{"formula": "rhombohedral CeOHI", "sg": "R-3m", "xc": "HSE06+D3(BJ)", "theoretical band gap [eV]": 1.7}
{"formula": "rhombohedral WTa2VC3", "sg": "R3m", "xc": "vdW-DF-cx", "remark": "doubtful: it includes the strain energy of another functional's geometry", "formation energy per atom [eV per atom]": -0.5}